crystal & space group & method & states at the Fermi level [per eV per atom] \\
\hline
lanthanum aluminum germanide (LaAlGe) & P-6m2 & r2SCAN meta-GGA & 0.20 \\
Bi2GaNi7As2 & I4/mmm & r2SCAN meta-GGA & 0.37 \\
Ru6La2CaP6 & Immm & r2SCAN meta-GGA & 0.42 \\
MnLa2C2 & C2/m & r2SCAN meta-GGA & 0.35 \\
IrMoTi2 & Fm-3m & r2SCAN meta-GGA & 0.94 \\
Pt2CoFe5 & I4/mmm & r2SCAN meta-GGA & 0.59 \\
AuMg3Ba & P2_1/m & r2SCAN meta-GGA & 0.46 \\
Ba3Si5 & Cmcm & r2SCAN meta-GGA & 0.44 \\